DFT results

hybrid DFT (HSE06) predicts that a Si vacancy near the interface of SiO2 on the polar faces of 4H-SiC (0.7 Å into the 4H-SiC from interface 1, the Si face, (0001), of 4H-SiC against SiO2, at a site bonded to 3 C + 1 O) (remark: one site in one model) has a net spin polarization N↑ − N↓ in charge state -3 of 1 μB, a shortest C-C distance across the vacancy in charge state -3 of 3.28 Å and a max. Hirshfeld spin per atom (C, q = -3) of 0.55 μB.